DFT results

rev-vdW-DF2//r²SCAN+rVV10 predicts that the etch step (*O)SiF3 + H2O(g) → *OH + SiF3(OH)(g) (H2O breaking the last Si-O back bond; once the site has reacted with 2 HF) on amorphous SiO2 surface with an OH density of 4.1 nm⁻² (initial Si site coordination: 3 F at 1.56/1.57/1.57 Å + 1 O at 1.60 Å, A_cell = 1.45 nm²) (remark: not checked against measurements; a better way to the gas may need less; one patch of a glass that a learned potential made; one site of one small amorphous model; the surface is metastable, as it has a lower form) has a product desorption energy of 0.65 eV.